Task: estimate the harmonic transition-state theory on optB88-vdW//rev-vdW-DF2 result for the surface step NH$_{3}$* + O* → NH$_{2}$* + OH* on the Al/Cu-terminated (001) surface of η2-CuAl, indexed with b < c < a (remark: the same calculation in rev-vdW-DF2 missed its lab check on barriers).
Answer: log10 of the backward rate constant in s⁻¹ (300 °C, per site at unit coverages) 10.9

Task: estimate the harmonic transition-state theory on rev-vdW-DF2 result for the dissociation of adsorbed O$_{2}$ into 2 O adatoms on Ir(111) at an acetylacetonate coverage of 3.1 nm⁻² (1.61 nm² cell, acac: acetylacetonate) (remark: this method missed its lab check on clean surfaces' barriers; the layer rearranges into a lower form than its reference; the layer has a lower arrangement that the search missed; counts from the reactant's rearranged layer; the search may have missed a lower arrangement of the layer).
Answer: log10 of the backward rate constant in s⁻¹ (300 °C, per site at unit coverages) -6.6

Task: estimate the harmonic transition-state theory on optB88-vdW//rev-vdW-DF2 result for the formation of MoF$_{4}$* and HF* from MoF$_{5}$* and H* on the (001) facet of β-Mo$_{2}$N terminated by both molybdenum and nitrogen (remark: the same calculation in rev-vdW-DF2 missed its lab check on barriers; a lower minimum than the products' lies just after the saddle; the path's real top is probably higher; only an estimate, as no saddle converged).
Answer: log10 of the backward rate constant in s⁻¹ (300 °C, per site at unit coverages) 8.4

Task: estimate the harmonic transition-state theory on RPBE//rev-vdW-DF2 result for the reaction WOF4* → WOF3* + F* on Si-terminated tetragonal WSi2(112) precovered with 12.1 O per nm² (1.24 nm² cell) (remark: the surface itself rearranges; the layer rearranges into a higher form than its reference, and a lower one may exist; the barrier may be too high, as the path starts above the reactants' lowest state; may include a further rebuilding of the surface; DFT didn't follow the whole path; an earlier saddle may be higher).
Answer: log10 of the backward rate constant in s⁻¹ (300 °C, per site at unit coverages) 3.1

Task: estimate the harmonic transition-state theory on rev-vdW-DF2 result for the reaction Ti(cyclo[CCHCHCHCH])(Cp)* → Ti(Cp)* + cyclo[CCHCHCHCH]* on Si/Ti-terminated C54-TiSi2(131) (axes a < b < c) (remark: this method missed its lab check on barriers; the saddle has no imaginary mode on a rigid slab).
Answer: log10 of the backward rate constant in s⁻¹ (300 °C, per site at unit coverages) 7.4

Q: What does harmonic transition-state theory on RPBE//rev-vdW-DF2 give for Ta(NH$_{2}$)I$_{3}$* → Ta(NH)I$_{3}$* + H* on the N-terminated ε-TaN(10$\bar{1}$1) surface (remark: a pose with a barely broken bond is lower; the barrier may be far too high, as the path may not begin at the reactant's lowest pose; no saddle was found on the path; further bonds break past the saddle)?
A: The log10 of the backward rate constant in s⁻¹ (300 °C, per site at unit coverages) is 3.6.

Task: estimate the harmonic transition-state theory on rev-vdW-DF2 result for the reaction HF* → F* + H* on Si-terminated PtSi(011) (axes b < a < c) precovered with 5.7 F per nm² (1.58 nm² cell) (remark: this method missed its lab check on clean surfaces' barriers; the surface itself rearranges; the layer rearranges into a lower form than its reference; an adsorbed state may be short-lived; counts from the reactant's rearranged layer; the top may be too high, as its layer is in a higher form than the reactant's).
Answer: log10 of the backward rate constant in s⁻¹ (300 °C, per site at unit coverages) -0.2

Task: estimate the harmonic transition-state theory on rev-vdW-DF2 result for the reaction Al(C2H5)(Cp)* → Al(C2H5)* + (Cp)* on Al-terminated Ni2Al3(10-11) (remark: this method missed its lab check on barriers; the saddle has no imaginary mode on a rigid slab).
Answer: log10 of the backward rate constant in s⁻¹ (300 °C, per site at unit coverages) 7.1

Task: estimate the harmonic transition-state theory on RPBE//rev-vdW-DF2 result for N$_{2}$O* dissociation into N$_{2}$* + O* on the Mo(110) surface at an acac coverage of 2.3 nm⁻² (1.75 nm² cell, acac: acetylacetonate) (remark: the layer rearranges into a higher form than its reference, and a lower one may exist; the layer has a lower arrangement that the search missed).
Answer: log10 of the backward rate constant in s⁻¹ (300 °C, per site at unit coverages) -11.7

Q: What does harmonic transition-state theory on RPBE//rev-vdW-DF2 give for the reaction Ru(chd)(CO)$_{2}$* → Ru(CO)$_{2}$* + chd* on Ru(0001) (chd: 1,3-cyclohexadiene) (remark: a ligand is bound by another atom than usual; DFT didn't follow the whole path; the saddle is mainly another motion than the bond's breaking)?
A: The log10 of the backward rate constant in s⁻¹ (300 °C, per site at unit coverages) is 5.0.

Q: What does harmonic transition-state theory on RPBE//rev-vdW-DF2 give for HCl* decomposition into Cl* and H* on the Si-terminated (110) surface of Mo$_{3}$Si precovered with 11.8 N atoms per nm² (1.35 nm² cell) (remark: the surface itself rearranges; the layer rearranges into a higher form than its reference, and a lower one may exist; the layer has a lower arrangement that the search missed; counts from the reactant's rearranged layer; the top may be too high, as its layer is in a higher form than the reactant's; may include a further rebuilding of the surface; the barrier may be far too high, as the top wasn't joined to the reactant; no saddle, as the path falls straight to the products)?
A: The log10 of the backward rate constant in s⁻¹ (300 °C, per site at unit coverages) is -11.5.

Task: estimate the harmonic transition-state theory on r2SCAN+rVV10//rev-vdW-DF2 result for the reaction AlH(CH3)2* → AlH(CH3)* + CH3* on Al/Ni-terminated NiAl(110) precovered with 22.4 Ni per nm² (0.94 nm² cell) (remark: the same calculation in rev-vdW-DF2 missed its lab check on clean surfaces' barriers; may include the slab's own magnetism; an adsorbed state may be short-lived; the surface itself rearranges; the program warned about an electronic state; the layer rearranges into a lower form than its reference).
Answer: log10 of the backward rate constant in s⁻¹ (300 °C, per site at unit coverages) 6.8

Q: What does harmonic transition-state theory on r2SCAN+rVV10//rev-vdW-DF2 give for the surface reaction Zn(C$_{2}$H$_{5}$)$_{2}$(ads) + WCl$_{5}$(ads) → Zn(C$_{2}$H$_{5}$)$_{2}$Cl(ads) + WCl$_{4}$(ads) on W(110) (remark: the same calculation in rev-vdW-DF2 missed its lab check on barriers; a bond is so stretched that an adsorbate may be little more than its pieces; only an estimate, as no saddle converged)?
A: The log10 of the backward rate constant in s⁻¹ (300 °C, per site at unit coverages) is 13.1.

Task: estimate the harmonic transition-state theory on r2SCAN+rVV10//rev-vdW-DF2 result for the reaction Hf(CH3O)(MeCp)2(CH3)* → Hf(cyclo[C(CH2)CHCHCHCH])(CH3O)(MeCp)(CH3)* + H* on Hf/N-terminated HfN(100) (remark: the same calculation in rev-vdW-DF2 missed its lab check on barriers; an adsorbate's ring lies on the surface, and has nearly left its metal).
Answer: log10 of the backward rate constant in s⁻¹ (300 °C, per site at unit coverages) -9.3

Q: What does harmonic transition-state theory on RPBE//rev-vdW-DF2 give for the surface reaction SiH$_{2}$I$_{2}$(a) → SiHI$_{2}$(a) + H(a) on the Si termination of TaSi$_{2}$(10$\bar{1}$2) in the presence of 11.8 preadsorbed Si atoms per nm² (1.53 nm² cell)?
A: The log10 of the backward rate constant in s⁻¹ (300 °C, per site at unit coverages) is -1.5 and the log10 of the reaction probability per collision from the gas (300 °C) is -10.4.

Task: estimate the harmonic transition-state theory on rev-vdW-DF2 result for TaI$_{2}$* → TaI* + I* on C-precovered, Al-terminated Al$_{3}$Ta(110) (9.3 C/nm²) (1.4 nm² cell) (remark: this method missed its lab check on clean surfaces' barriers; the surface itself rearranges; the layer rearranges into a lower form than its reference; the layer has a lower arrangement that the search missed; counts from the reactant's rearranged layer; the top may be too high, as its layer is in a higher form than the reactant's; the search may have missed a lower arrangement of the layer; may include a further rebuilding of the surface).
Answer: log10 of the backward rate constant in s⁻¹ (300 °C, per site at unit coverages) 1.7